{"formula": "Si0.5Ge0.5(100)-(2×1):H surface (initially one H per dimer atom) with HCl added at a coverage of 3.3 nm⁻²", "case": "recoil ejection of SiHCl from the surface, kick along the outward normal to the group SiHCl as a whole, which has 2 Si-Ge bonds to the surface and whose Si lies 3.49 Å below the highest atom, 1.22 nm² cell at 0 K, one trajectory after a recoil of 5.953 eV", "xc": "r2SCAN molecular dynamics", "kinetic energy of SiHCl along the surface normal at t = 244 fs [eV]": 0.35}